r2SCAN+D3(BJ) gives an isolated sheet of Hf3S4Te2 (C2/m) (layer count 1) a formation enthalpy of -1.49 eV/atom.
r²SCAN gives Ga2Al3Sb2P3 (Cm) a formation enthalpy of -0.46 eV/atom.
MACE-MPA-0 (machine-learned potential) gives RuCo8 (I4/mmm) a formation enthalpy of 0.08 eV/atom.
PBEsol predicts that Ti6AuAs2 (P-62m) has a formation enthalpy of -0.68 eV/atom.
LDA predicts that strontium disulfide (C2/c) (remark: doubtful: it includes the strain energy of another functional's geometry) has a formation enthalpy of -1.56 eV/atom.
MACE-MPA-0 (machine-learned potential) gives NiAs-type niobium(II) sulfide (P63/mmc) a formation enthalpy of -0.93 eV/atom.
PBEsol predicts that In3Ga2P2Sb3 (R3m) has a formation enthalpy of -0.07 eV/atom.
r2SCAN+rVV10 predicts that Tl2ZrBr6 (R-3) has a formation enthalpy of -1.57 eV/atom.
PET-MAD-S 1.6 (machine-learned potential) gives Al4SbTe3 (I4/mmm) a formation enthalpy of -0.24 eV/atom.
r2SCAN+D3(BJ) gives Cs2NaVO4 (P21/m) (remark: doubtful: it includes the strain energy of another functional's geometry) a formation enthalpy of -2.42 eV/atom.
r²SCAN predicts that V2Fe3Al (P4/mmm) has a formation enthalpy of -0.14 eV/atom.
rVV10 predicts that LiCa5Zn5Sn (Imm2) (remark: doubtful: it includes the strain energy of another functional's geometry) has a formation enthalpy of -0.31 eV/atom.